Within GGA-PBEsol, LaAlN2 [P212121] is found to have a cell volume per atom of 14.5 Å^3/atom. Within r2SCAN+rVV10, LiMgIrSn [F-43m] is found to have a minimum plasma frequency over polarization directions of 6.71 eV, a ratio of the two largest principal plasma energies (smaller/larger) of 1, a fraction of incident solar radiation absorbed by a flat surface of 34 %, a visible light transmission (VLT) at 10 nm film thickness of 44 %, a plasmonic quality factor −ε1/ε2 at 633 nm of 0.30 and a reflectance at 633 nm of 44 %.